Simulation summary

CuAu-ordered Ga0.5Al0.5N, substitutional C on the N site / HSE06 / (+/0) level relative to the valence band maximum 0.48 eV / (+/0) level's depth below the conduction band minimum 3.69 eV / (0/-) level relative to the valence band maximum 1.33 eV / (0/-) level's depth below the conduction band minimum 2.84 eV
4H-SiC (No. 186), complex formed by substitutional Ga on the Si site and substitutional Mg on the Si site / r²SCAN (remark: at or just beyond a band edge in HSE06) / (+/0) level relative to the valence band maximum -0.17 eV
wadeite (K2ZrSi3O9), substitutional N on the O site, site 6h at 0.48 0.39 0.25 / HSE06 (remark: further charges may be stable) / (0/-) level relative to the valence band maximum 2.71 eV / (0/-) level's depth below the conduction band minimum 3.97 eV
ordered MgSe0.5S0.5 (No. 166), interstitial H atom / DD-RSH-CAM / (+/-) level relative to the valence band maximum 2.44 eV / (+/-) level's depth below the conduction band minimum 0.97 eV
monoclinic InNbO4, vacant In site / HSE06 (remark: further charges may be stable) / (2+/+) level relative to the valence band maximum 1.46 eV / (2+/+) level's depth below the conduction band minimum 3.41 eV / (+/3-) level relative to the valence band maximum 1.69 eV / (+/3-) level's depth below the conduction band minimum 3.19 eV
2H-WSe2 (No. 194), substitutional La on the W site / r²SCAN+rVV10 with HSE06 band edges (remark: further charges may be stable) / (0/-) level relative to the valence band maximum 0.42 eV / (0/-) level's depth below the conduction band minimum 1.08 eV / (-/2-) level relative to the valence band maximum 0.83 eV / (-/2-) level's depth below the conduction band minimum 0.67 eV
potassium niobium selenide (K3NbSe4) (No. 62), substitutional Mo on the Nb site / r²SCAN+rVV10 with HSE06 band edges / (+/0) level relative to the valence band maximum 1.30 eV / (+/0) level's depth below the conduction band minimum 1.36 eV / (0/-) level relative to the valence band maximum 2.08 eV / (0/-) level's depth below the conduction band minimum 0.57 eV
Ba2LaSbO6 (R-3), Zr on La's site / r²SCAN with HSE06 band edges (remark: further charges may be stable) / (+/-) level relative to the valence band maximum 4.33 eV / (+/-) level's depth below the conduction band minimum 1.53 eV / (-/3-) level relative to the valence band maximum 4.38 eV / (-/3-) level's depth below the conduction band minimum 1.48 eV
Mg2VN3 (Cmc21), Mo on V's site / DD-RSH-CAM / (+/0) level relative to the valence band maximum 2.23 eV / (+/0) level's depth below the conduction band minimum 1.52 eV
La2Ta3O8S2 (Pnnm), Ta vacancy, site 4e at 0 0 0.29 / r²SCAN with HSE06 band edges (remark: Its formation energy is below zero at every Fermi level, so either the crystal takes up this defect in bulk, or a competing phase that would limit it isn't listed) / (+/0) level relative to the valence band maximum 0.65 eV / (+/0) level's depth below the conduction band minimum 1.15 eV / (2-/3-) level relative to the valence band maximum 1.19 eV / (2-/3-) level's depth below the conduction band minimum 0.61 eV
Ag2CdSnSe2S2 (Fmm2), Li on Cd's site / r²SCAN+rVV10 with HSE06 band edges / (0/-) level relative to the valence band maximum 0.05 eV / (0/-) level's depth below the conduction band minimum 0.86 eV
barium calcium tungsten oxide (Ba2CaWO6) (No. 87), substitutional N on the O site, site 4e at 0 0 0.27 / DD-RSH-CAM (remark: further charges may be stable) / (3+/2+) level relative to the valence band maximum 1.64 eV / (3+/2+) level's depth below the conduction band minimum 3.94 eV / (2+/+) level relative to the valence band maximum 2.67 eV / (2+/+) level's depth below the conduction band minimum 2.91 eV / (+/-) level relative to the valence band maximum 2.83 eV / (+/-) level's depth below the conduction band minimum 2.75 eV